According to PET-OMAD-S (machine-learned potential), In<sub>3</sub>NAsSb [Cm] has a Voigt–Reuss–Hill shear modulus of 16.48 GPa, a Young's modulus (Voigt–Reuss–Hill average) of 45.14 GPa, a VRH Poisson's ratio of 0.370, a longitudinal wave speed c<sub>L</sub> in a polycrystal of 3.630 km/s, a transverse elastic wave velocity in the polycrystal of 1.651 km/s and a Debye temperature Θ<sub>D</sub> from the average sound velocity of 188.5 K.

According to GGA-PBEsol, Cs<sub>5</sub>AuBr<sub>4</sub>(110) [I4/mmm] (14.4 Å slab) has a γ<sub>surf</sub> of 0.09 J/m2.

At the r²SCAN level, Sc<sub>2</sub>InGaN<sub>4</sub> [Pmmm] shows an a-axis lattice constant of 3.144 Å, a length of lattice vector b of 4.529 Å and a length of lattice vector c of 6.324 Å.

According to HSE, TaPd<sub>23</sub>Sn<sub>8</sub> [P4/mmm] has a calculated HOMO-LUMO energy gap ΔE<sub>HL</sub> of 0.000 eV.

At the HSE level, Ti<sub>3</sub>Au<sub>4</sub>Al(100) [I4/mmm] (4.4 Å slab) (remark: doubtful) shows a work function φ of 4.32 eV.

At the MS-B86bl level, the (11-20) surface of LaNi2Ga [R-3m] (12.4 Å film) shows an average DOS within approximately ±0.2 eV of the Fermi level of 0.692 states/eV per atom.

According to GGA-PBEsol, Ti2Mn3Si [P63/mmc] has an average DOS within approximately ±0.4 eV of the Fermi level of 1.146 states/eV per atom.

At the SevenNet-l3i5+D3(BJ) (machine-learned potential) level, Zn substituting for Cd in Mg3CdSe4 [P-43m] (1 in 8) shows an energy of substitution of -0.17 eV.

According to GGA-PBEsol, Nb<sub>3</sub>Mo<sub>2</sub>Ru(010) [Cmmm] (13.5 Å slab) has a work function φ of 4.41 eV.

At the GGA-PBEsol level, a chromium dopant on a cobalt site (Cr<sub>Co</sub>) in cobalt distannide [I4/mcm] (1 out of 8) shows an average DOS within approximately ±0.4 eV of the Fermi level of 0.597 states/eV per atom, a spin polarisation in the vicinity of the Fermi level of -1.99 %, a total magnetization of the cell of 2.171 Bohr magnetons and a largest single-site spin moment (m<sub>max</sub>) of 2.219 Bohr magnetons.

At the GGA-PBEsol level, Sn substituting for In (site 4 of 5) in In5Ga2PSb6 [R3m] (20% Sn) shows an a-axis lattice constant of 4.521 Å, a length of lattice vector c of 75.58 Å, a mean distance between the dopant and its 4 nearest neighbours of 2.709 Å and a relative change in mean atomic volume of 1.047 %.

At the r²SCAN level, the (11-20) surface of Rh3Cu [P-6m2] (4.0 Å film) shows a work function φ of 4.26 eV.

At the GGA-PBEsol level, MgSn<sub>2</sub>Sb<sub>2</sub> [Cmc2<sub>1</sub>] shows a calculated energy band gap of 0.00 eV.

According to r²SCAN, the (010) surface of Fe5Ga [C2/m] (8.0 Å film) has a net magnetic moment μ of 2.22 μB per atom.

At the r²SCAN level, KNaCd2Sb2 (11-20) [P-3m1] (t_film = 7.2 Å) shows a VBM depth below vacuum of 4.01 eV.

According to PET-OMAD-S (machine-learned potential), a lead dopant on a tin site (Pb<sub>Sn</sub>) in ZnSnPSb [I2<sub>1</sub>2<sub>1</sub>2<sub>1</sub>] (1 out of 8) has an energy of substitution of 0.68 eV.

At the r²SCAN level, neutral tungsten on the silver site (W<sub>Ag</sub>) (next to 4 Ag, 6 Mo and 2 W) in WMoIrAg [Pmm2] (32-atom cell, chemical potentials of the pure elements) shows an E<sub>form</sub> of -0.41 eV.

Measurements on CsH (Fm-3m) find a band gap of 4.4 eV (at zero pressure). At the r²SCAN level, caesium hydride(10-10) [P6<sub>3</sub>/mmc] (14.9 Å slab) (remark: doubtful) shows a calculated energy band gap of 2.11 eV.

According to GGA-PBEsol, PtRh<sub>3</sub>Al<sub>4</sub> [Im-3m] has an average DOS within approximately ±0.4 eV of the Fermi level of 0.464 states/eV per atom and a highest zone-center phonon frequency of the computed cell of 329.5 cm⁻¹.

At the PET-OMat-S (machine-learned potential) level, Pt<sub>3</sub>Pd<sub>7</sub> [C2/m] shows a ΔE<sub>f</sub> of -0.04 eV atom⁻¹.

According to GGA-PBEsol, LaYCu<sub>4</sub>Si<sub>4</sub> [Cmmm] has an incompressibility of 124 GPa.

At the HSE level, AuRhO<sub>2</sub>(10-10) [P6<sub>3</sub>/mmc] (8.0 Å slab) shows a calculated energy band gap of 0.97 eV.

At the r²SCAN level, HfLi<sub>3</sub>AuHg [P3m1] shows a cell volume per atom of 18.3 Å³ per atom.

According to GGA-PBEsol, a hafnium dopant on a magnesium site (Hf<sub>Mg</sub>) in wurtzite magnesium telluride (1 out of 18) has an energy of substitution of 3.10 eV.